{"formula": "In₄Mg₃Sr₂", "sg": "Cmce, #64", "xc": "r2SCAN", "absorption of a small sphere in water (400 to 700 nm) [μm²/μm³]": 19, "absorption of a small sphere in water (700 to 1350 nm) [μm²/μm³]": 3.8}
{"formula": "Pd6Ag5Sn", "sg": "P2/m", "xc": "r2SCAN", "absorption of a small sphere in water (400 to 700 nm) [μm²/μm³]": 23, "absorption of a small sphere in water (700 to 1350 nm) [μm²/μm³]": 5.2}
{"formula": "Y8Pt3PTe4", "sg": "R-3m", "xc": "r²SCAN+rVV10", "absorption of a small sphere in water (400 to 700 nm) [μm²/μm³]": 9.0, "absorption of a small sphere in water (700 to 1350 nm) [μm²/μm³]": 16}
{"formula": "TaRu3", "sg": "R-3m", "xc": "r2SCAN", "absorption of a small sphere in water (400 to 700 nm) [μm²/μm³]": 8.6, "absorption of a small sphere in water (700 to 1350 nm) [μm²/μm³]": 2.9}
{"formula": "Ni₄ZrB", "sg": "P6/mmm, #191", "xc": "r2SCAN", "absorption of a small sphere in water (400 to 700 nm) [μm²/μm³]": 17, "absorption of a small sphere in water (700 to 1350 nm) [μm²/μm³]": 3.5}
{"formula": "CrMn4Co3", "sg": "P4/mmm", "xc": "r2SCAN", "absorption of a small sphere in water (400 to 700 nm) [μm²/μm³]": 10, "absorption of a small sphere in water (700 to 1350 nm) [μm²/μm³]": 5.1}
{"formula": "Pt₄PdSr₂As₃", "sg": "P4̄m2, #115", "xc": "r2SCAN", "absorption of a small sphere in water (400 to 700 nm) [μm²/μm³]": 20, "absorption of a small sphere in water (700 to 1350 nm) [μm²/μm³]": 8.7}
{"formula": "Ta6Mo5Si", "sg": "Immm", "xc": "r2SCAN", "absorption of a small sphere in water (400 to 700 nm) [μm²/μm³]": 9.8, "absorption of a small sphere in water (700 to 1350 nm) [μm²/μm³]": 3.5}